Calculated properties

Formula  Symmetry  System  Method  Remark  Anisotropic ¹⁹⁵Pt hyperfine coupling constant b (A∥ = a + 2b) [MHz]
3C-SiC  F-43m  substitutional platinum on the silicon site, 3C polytype, charge 0, spin 1, about Cs symmetry, nucleus: Pt with 4 C at 2.04 to 2.05 Å, part of the defect and with the most spin  PBEsol on HSE06 geometries  transition-metal guests' couplings missed their lab check; the ground state is unsure; the orbital term is left out, and may be large  -68.9
c-Si  -  defect pair of substitutional gallium and substitutional platinum, charge 0, spin 1/2, about Cs symmetry, nucleus: Pt with 3 Si at 2.33 to 2.35 Å and 1 Ga at 2.50 Å, part of the defect and with the most spin  r²SCAN on HSE06 geometries  transition-metal guests' couplings missed their lab check; the orbital term is left out, and may be large; in a test radical the isotropic part was over 25% off the all-electron value  253
HfZrO4  Pc  Pt on Hf's site, polar orthorhombic phase, Hf and Zr in alternate (001) planes, charge +1, spin 1/2, about C1 symmetry, nucleus: Pt with 6 O at 1.92 to 2.06 Å, part of the defect, 1.92 Å from the atom with the most spin  HSE06  transition-metal guests' couplings missed their lab check; the orbital term is left out, and may be large  -128
B1 MgO  -  substitutional platinum on the magnesium site, charge 0, spin 1, about Oh symmetry, nucleus: Pt with 6 O at 2.23 Å, part of the defect and with the most spin  PBEsol on HSE06 geometries  transition-metal guests' couplings missed their lab check; the orbital term is left out, and may be large  0.00